{"compound": "shorted MIM capacitor with a wurtzite Al0.67Sc0.33N(0001) dielectric and W(110) electrodes", "system": "6 cation planes thick, ordered alloy with zigzag chains of the rarer cation, bcc W strained to fit the film, abrupt single-domain model, at the interface that the polarization points toward", "method": "r2SCAN+rVV10", "remark": "not checked against measurements", "areal density of contacts from the film's N to the electrode's W [per nm²]": 1.2, "shortest length of contacts from the film's N to the electrode's W [Å]": 2.70, "mean length of contacts from the film's N to the electrode's W [Å]": 2.70, "areal density of contacts from the film's Al to the electrode's W [per nm²]": 19.3, "shortest length of contacts from the film's Al to the electrode's W [Å]": 2.75, "mean length of contacts from the film's Al to the electrode's W [Å]": 3.03}
{"compound": "shorted MIM capacitor with a wurtzite Al0.75Sc0.25N(0001) dielectric and W(110) electrodes", "system": "8 cation planes thick, ordered alloy with zigzag chains of the rarer cation, bcc W strained to fit the film, abrupt single-domain model, at the interface that the polarization points away from", "method": "r2SCAN+rVV10", "remark": "not checked against measurements; the electrode is strained by up to 6.7%", "areal density of contacts from the film's N to the electrode's W [per nm²]": 20.9, "shortest length of contacts from the film's N to the electrode's W [Å]": 2.09, "mean length of contacts from the film's N to the electrode's W [Å]": 2.35, "areal density of contacts from the film's Al to the electrode's W [per nm²]": 20.9, "shortest length of contacts from the film's Al to the electrode's W [Å]": 2.76, "mean length of contacts from the film's Al to the electrode's W [Å]": 3.03}